Computed values

[HSE] La3Ti4O12 in Amm2, neutral vacant lanthanum site (VLa) (site 3 of 3), 38-atom cell, from the pure elements (remark: doubtful: it includes the strain energy of another functional's geometry): formation enthalpy = 6.51 eV
[HSE] Co2PtNi2Al5 in P4mm, neutral vacant aluminum site (VAl) (next to 4 Co and 4 Ni), 40-atom cell, from the pure elements (remark: doubtful: it includes the strain energy of another functional's geometry): formation enthalpy = 3.07 eV
[HSE] Ba2Sr3Ca4 in C2/m, neutral vacant strontium site (VSr) (next to 3 Ba, 7 Ca and 2 Sr), 36-atom cell, from the pure elements (remark: doubtful: it includes the strain energy of another functional's geometry): formation enthalpy = 0.99 eV
[PET-OMat-S+D3(BJ) (machine-learned potential)] InAl3N4 in Amm2, neutral aluminum self-interstitial (Al_i), 32-atom cell, from the pure elements: formation enthalpy = 5.00 eV
[DFT-LDA] TiPdNiAl in F-43m, neutral Ti-on-Ni antisite, 32-atom cell, from the pure elements (remark: doubtful: it includes the strain energy of another functional's geometry): formation enthalpy = 0.69 eV
[r²SCAN] GaAl4B3P8 in Cm, neutral P vacancy (site 1 of 6), 32-atom cell, from the pure elements: formation enthalpy = 2.54 eV
[PET-OMat-S (machine-learned potential)] CaZrF6 in Cmme, neutral antisite calcium on the zirconium sublattice (CaZr), 32-atom cell, from the pure elements (remark: doubtful: the cell's symmetry or starting geometry may have kept it from a lower structure): formation enthalpy = 8.58 eV
[HSE] Ca2Zn6Si3 in P31m, neutral antisite calcium on the zinc sublattice (CaZn) (7-fold site), 33-atom cell, from the pure elements (remark: doubtful: it includes the strain energy of another functional's geometry): formation enthalpy = 1.14 eV
[SevenNet-l3i5 (machine-learned potential)] Cu2GaAlO4 in Pmma, neutral F interstitial, 32-atom cell, from the pure elements: formation enthalpy = -1.52 eV
[r²SCAN] Zn8S3Te5 in Pm, neutral vacant zinc site (VZn) (site 8 of 8), 32-atom cell, from the pure elements: formation enthalpy = 2.32 eV
[AM05] BaCrP2O7 in P-1, neutral vacant oxygen site (VO) (site 3 of 7), 44-atom cell, from the pure elements (remark: doubtful: it includes the strain energy of another functional's geometry): formation enthalpy = 3.97 eV
[r2SCAN+SOC] Sc3IrGa5 in P31m, neutral vacant gallium site (VGa) (9-fold site), 27-atom cell, from the pure elements (remark: doubtful: it includes the strain energy of another functional's geometry): formation enthalpy = 2.10 eV